Simulation summary

## AgMgBaSb2 (I-4m2, No. 119)
r²SCAN+rVV10 results
EFG tensor eigenvalue Vzz for Ba: 3.27 ×10²¹ V/m²
Ba quadrupolar asymmetry parameter ηQ: 0.00
magnitude of CQ(Ba): 18.7 MHz
maximum barium nuclear quadrupole resonance (NQR) frequency: 9.34 MHz
EFG tensor eigenvalue Vzz for Mg: 0.15 ×10²¹ V/m²
Mg quadrupolar asymmetry parameter ηQ: 0.00

## Ga2CuPt9 (P4/mmm, No. 123)
DFT (r2SCAN) results
position of the reflectivity dip: 740 nm
reflectance at the local minimum of the reflection spectrum: 57 %

## MgSnF4 (C2)
r²SCAN+rVV10 results
electron mass parallel to the b-axis: 0.62 m₀
effective mass of electrons along the crystallographic c axis: 1.4 m₀

## C20H16N4O16Yb2 (P-1, No. 2)
r²SCAN+rVV10 results
nearest-neighbour Yb–O distance: 2.25 Å

## cobalt monoboride (Pnma, No. 62)
DFT (r2SCAN) results
Co 3d partial density of states at the Fermi level per eV per Co atom: 0.20
B 2p partial density of states at the Fermi level per eV per B atom: 0.026

## La3Pt4Sb4 (Immm)
DFT (r2SCAN) results
volume-normalised absorption cross-section of a small spherical particle in water over 400–700 nm: 15 μm²/μm³
volume-normalised absorption cross-section of a small spherical particle in water over 700–1350 nm: 5.6 μm²/μm³

## Ag3Cu2Pd3 (Immm, No. 71)
DFT (r2SCAN) results
perceptual lightness L*: 81
CIELAB a*: 1
CIELAB b*: 5
CIE 1976 a,b chroma: 5

## Pt2NiS4 (Fd-3m, No. 227)
DFT (r2SCAN) results
electron effective mass m*: 0.41 m₀